compound	system	functional	remark	result
*CH3CHCHC → *CH2CHCHC + *H over Ni(111)	-	harmonic transition-state theory on optB88-vdW//rev-vdW-DF2	the same calculation in rev-vdW-DF2 missed its lab check on barriers	log10(kf/s⁻¹) at 200 °C 8.0; log10(kf/s⁻¹) at 300 °C 8.8; log10(kf/s⁻¹) at 400 °C 9.3; 300 °C reverse rate constant per site at unit coverages, log10(k/s⁻¹) 6.3
β-Si3N4	point defect Ag_Si, total spin moment of 3 μB in the 0 charge state and 2 μB in the -1 charge state	HSE06	such energies were too low in their lab check	photon energy of vertical emission on electron capture at charge 0, if radiative 4.22 eV; Franck-Condon photoionization energy for electron release from charge -1 5.39 eV; classical (Franck-Condon) emission energy for radiative hole capture at charge -1 0.37 eV; vertical valence-band-to-defect transition energy, initial charge 0 1.55 eV
gaseous PF2	name: phosphorus difluoride	ωB97X-D3(BJ)	-	mode 1 harmonic frequency (3 modes sorted low to high) 362 1/cm; mode 2 harmonic frequency (3 modes sorted low to high) 857 1/cm; mode 3 harmonic frequency (3 modes sorted low to high) 876 1/cm
EtOH adsorbed on α-cristobalite SiO2(101) with 2.4 OSiMe3 and 2.4 OH per nm²	coverage 0.61 per nm², intact	r2SCAN+rVV10	one of several forms of this termination	adsorbate charge state from Bader charge analysis (net charge, electron gain negative) 0.02 e; shift in the local vacuum level above the surface upon adsorption -0.07 eV
amorphous InGaZnO4 (cooled at 270 K/ps)	O atom (bonded to 2 In and 1 Ga; to 3 In and 1 Ga without the defect; 3.08 Å from the defect) at an O vacancy (charge +2; the missing O was bonded to 2 In and 1 Ga; nearest metals Ga at 2.1 Å, In at 2.4 Å, In at 2.8 Å, Ga at 3.5 Å and In at 3.8 Å)	LAK on r2SCAN geometries	such values missed their lab check; a learned potential made the glass; includes a lasting rearrangement of the glass	¹⁷O quadrupolar coupling constant C_Q 3.36 MHz
gaseous SnH3(SMe)	-	PBE0-D3(BJ)	-	Sn-H bond length (central atom to ligand) 1.703 Å; Sn-S bond length (central atom to ligand) 2.396 Å; intrinsic atomic orbital partial charge on the central tin 0.67 e; QTAIM charge on the central Sn 1.45 e
gas-phase dissociation SnMe2(CF3) → SnMe2 + CF3	-	B2GP-PLYP-D3(BJ)//ωB97X-D3(BJ)	not checked against measurements	D_0 1.63 eV
silicon oxycarbide (amorphous, 9 at% C, 0 at% H, model formula Si42C10O64)	reaction Si-O + H2 → Si-H + H-O of one molecule with one Si-O bond, site selected as typical, Si–O distance 1.61 Å, first shell of 4 O for the attacked Si and 2 Si for the leaving O, Si–O–Si = 121°	transition-state theory on r2SCAN+rVV10	not checked against measurements; the glass is a bond-switching model; the attacked bond doesn't fully break; no tunnelling or back reaction	base-10 logarithm of the ZPE-inclusive rate prefactor in s⁻¹ at 900 °C 9.2
vapor-phase elimination of atomic F from ZrOF to give ZrO	-	r2SCAN-D4//ωB97X-D3(BJ)	not checked against measurements; a ground state's spin is unsure	D_0 6.41 eV
SiO2 on Si(001)	Si dangling bond (backed by three Si, a model of the Pb1 centre) with added SH near the interface, 0.7 Å into the Si from interface 2	HISS	one site in one model; the site was built around H, so may be tight; a lower structure may be missing; not checked against measurements	binding energy with respect to a gas-phase SH radical, positive when bound, with charge q = 0 before and after 2.76 eV; binding energy (positive if bound) relative to a free SH radical (Fermi level at the VBM of Si) 2.76 eV; binding energy (positive if bound) relative to a free SH radical (Fermi level at mid-gap of Si) 2.76 eV; binding energy (positive if bound) relative to a free SH radical (Fermi level at the CBM of Si) 2.64 eV
S substituting for one Si atom in the outermost atomic layer of Si-terminated IrSi(011)	indices refer to a cell with b < a < c	rev-vdW-DF2	this method missed its lab check on pure metals	formation energy of substitutional S on the Si site relative to H2S(g) − H2(g) and Si(s) -0.03 eV
HCl adsorbate on monoclinic ZrO2(001) bearing 7.5 bridging F per nm² from fluorination	coverage 0.93 per nm², reacted: split into Cl (on Zr) and H (on O), 1 Cl-H bond opened	ωB97M-V//r2SCAN+rVV10	not checked against measurements	reactive adsorption energy relative to the gas-phase molecule (negative = exothermic) -1.34 eV